Calculated properties

We ran DFT (LDA) on a neutral As-site vacancy (next to 4 Ga) in ordered In0.5Ga1.5NAs (Pm) (cell size N_atoms = 32) and found that its density of states within about 0.4 eV of the Fermi energy is 0.096 states/eV per atom.

When Ti4Ir3 (P-1) is calculated with optB88-vdW, the density of states within about 0.4 eV of the Fermi energy is 0.870 states/eV per atom.

When TiNiCo2Al10 (I4/mmm) is calculated with optB88-vdW, the density of states within about 0.4 eV of the Fermi energy is 0.415 states/eV per atom.

When a neutral Mn-site vacancy (site 1 of 5) in TiMn3 (P3m1) (cell size N_atoms = 36) is calculated with DFT-r2SCAN (remark: doubtful), the density of states within about 0.4 eV of the Fermi energy is 0.960 states/eV per atom, the spin polarization near the Fermi level is 6.70 %, the M_tot per cell is 13.76 μ_B and the maximum local spin moment is 3.437 μ_B.